Computed values

Experimentally, CdS (P63mc) has a density of 4.87 g/cm³. We ran optB86b-vdW on wurtzite CdS and found that its density is 4.74 g/cm³.
We ran r2SCAN on Mg2ZnWN4 (space group Pmn21) and found that its density is 5.82 g/cm³ and its cohesive energy is 4.86 eV/atom.
Experiment gives FeO (cubic, Fm-3m) a density of 5700 kg/m³ (298 K). When FeO (space group C2/c) is calculated with r2SCAN+U, the density is 5.80 g/cm³ and the energy above competing phases is 18 meV/atom.
We ran PBE on Y2RuRhB4 (space group P21/m) and found that its density is 7.02 g/cm³, its energy above competing phases is 30 meV/atom, its cohesive energy is 6.39 eV/atom and its states at Fermi level is 0.48 per eV per atom.